PET-OMat-S (machine-learned potential) run on TaTiAlMo5 (No. 107) finished: shear modulus (VRH average) = 55.75 GPa, Young's modulus (Voigt–Reuss–Hill average) = 152.6 GPa, elastic modulus C11 = 278.4 GPa, elastic modulus C12 = 147.4 GPa, elastic modulus C13 = 160.7 GPa, elastic modulus C33 = 242.6 GPa
PET-OMat-S (machine-learned potential) run on Zr6RuRh (No. 139) finished: shear modulus (VRH average) = 45.46 GPa, Young's modulus (Voigt–Reuss–Hill average) = 120.2 GPa, elastic modulus C11 = 174.4 GPa, elastic modulus C12 = 100.3 GPa, elastic modulus C13 = 80.19 GPa, elastic modulus C33 = 152.9 GPa